First-principles data

CuIrMo₆ (No. 123); DFT (PBEsol); compression modulus: 273 GPa
RbBTiO4 (F-43m); PET-OMat-S (machine-learned potential); compression modulus: 117 GPa
Ca₂CuNPt (No. 123); hybrid DFT (HSE06); compression modulus: 83 GPa
ordered In₀.₇₅Ga₀.₂₅TeI (No. 1); r2SCAN+D3(BJ); compression modulus: 14 GPa
AuClCs₂ (No. 166); SevenNet-0 (machine-learned potential); compression modulus: 10 GPa
ordered Mg₀.₂₅Zn₁.₇₅Si (No. 215); hybrid DFT (HSE06); compression modulus: 73 GPa
N₃O₂SSc₆ (No. 12); hybrid DFT (HSE06); compression modulus: 176 GPa
GaLu₃Zn₂ (No. 123); DFT (PBEsol); compression modulus: 76 GPa
ordered Mg₀.₅Zn₀.₅Y₂ScN (No. 139); SevenNet-l3i5 (machine-learned potential); compression modulus: 78 GPa
ordered Mg₀.₄Zn₀.₆Se (No. 160); PET-MAD-S 1.6 (machine-learned potential); compression modulus: 54 GPa
GeIrNiSi (No. 31); PET-OMat-S (machine-learned potential); compression modulus: 164 GPa
CsIr₃Rb₂Se₆ (No. 8); DFT (PBEsol); compression modulus: 62 GPa
Be2Ge2PBiAs2 (C2); PET-OMat-S (machine-learned potential); compression modulus: 62 GPa
Ag₂Ta (No. 63); DFT (PBEsol); compression modulus: 162 GPa
Br₂CdO₂Sr₂ (No. 12); WC; compression modulus: 46 GPa
AgCuTi₂ (No. 99); hybrid DFT (HSE06); compression modulus: 132 GPa
Al₂MoPt (No. 123); hybrid DFT (HSE06); compression modulus: 197 GPa
BaPtSn₂Tl (No. 44); DFT (PBEsol); compression modulus: 63 GPa
Sn₂Te₆Ti (No. 12); r2SCAN+rVV10; compression modulus: 28 GPa
ordered In₀.₂₅Al₀.₂₅Ga₀.₅Sb₀.₇₅As₀.₂₅ (No. 6); DFT (PBEsol); compression modulus: 51 GPa
ordered Al₀.₇₅Ga₀.₂₅P₀.₂₅Sb₀.₇₅ (No. 38); MACE-MPA-0 (machine-learned potential); compression modulus: 55 GPa
TiSi3C4 (P-4m2); SevenNet-0 (machine-learned potential); compression modulus: 201 GPa
ordered SnPtS₃.₅Te₀.₅ (No. 8); DFT (PBEsol); compression modulus: 43 GPa
Al₂BLaPt₂ (No. 123); DFT (PBEsol); compression modulus: 137 GPa